Simulation summary

orthorhombic Au2Se3Ti [Imm2]; DFT (r2SCAN); ΔE_f: -0.47 eV atom⁻¹
monoclinic Cu2InTe4Y [P2/m]; hybrid DFT (HSE06); ΔE_f: -0.67 eV atom⁻¹
CaMgTl2Cl6 [R-3]; N12 (remark: doubtful: it includes the strain energy of another functional's geometry); ΔE_f: -1.62 eV atom⁻¹
tetragonal Hf5Ta2 [I4/mmm]; rev-vdW-DF2 (remark: doubtful: it includes the strain energy of another functional's geometry); ΔE_f: 0.10 eV atom⁻¹
monoclinic BeHgTe3Zn [Cc]; DFT (r2SCAN); ΔE_f: -0.39 eV atom⁻¹
tetragonal InTi5 [P4/mmm]; rev-vdW-DF2 (remark: doubtful: it includes the strain energy of another functional's geometry); ΔE_f: -0.04 eV atom⁻¹
Pb2ZnSnSe4 [P2/m]; DFT (r2SCAN); ΔE_f: -0.52 eV atom⁻¹
rhombohedral Cr2Ge2STe3 [R3m]; DFT-LDA (remark: doubtful: it includes the strain energy of another functional's geometry); ΔE_f: 0.01 eV atom⁻¹
NbMoSi4C6 [P3m1]; TM; ΔE_f: 0.03 eV atom⁻¹
orthorhombic AuLaO3 [Ama2]; DFT (PBEsol); ΔE_f: -1.96 eV atom⁻¹
trigonal LiMgNaS2 [P3m1]; DFT (PBEsol); ΔE_f: -1.33 eV atom⁻¹
tetragonal BeMg3N2O [P4/mmm]; DFT (r2SCAN); ΔE_f: -1.55 eV atom⁻¹
tetragonal Cr7V [I4/mmm]; DFT (PBEsol); ΔE_f: -0.04 eV atom⁻¹
tetragonal O4SiZn2 [I-42m]; DFT-LDA (remark: doubtful: it includes the strain energy of another functional's geometry); ΔE_f: -2.27 eV atom⁻¹; vs observed: O4SiZn2 (R-3): formation enthalpy -1636.7 kJ/mol (298 K)
orthorhombic I5Li2Rb3 [Immm]; mBEEF; ΔE_f: -1.64 eV atom⁻¹
monoclinic BaCaSSe3Sr2 [Pm]; DFT (PBEsol); ΔE_f: -2.06 eV atom⁻¹